Computed values

PdMgSi (P21/c) by DFT (r2SCAN) => plasma frequency ωp 3.81 eV, vF,rms 5.95 ×10⁵ m/s, figure of merit ρ0λ 21.3 ×10⁻¹⁶ Ω m², minimum plasma frequency 3.59 eV, maximum plasma energy ħω_p 4.20 eV, best-axis ρλ 17.6 ×10⁻¹⁶ Ω m²
Ni6Y3Si2 (Im-3m) by DFT (r2SCAN) => plasma frequency ωp 1.38 eV, vF,rms 2.20 ×10⁵ m/s, figure of merit ρ0λ 60.7 ×10⁻¹⁶ Ω m²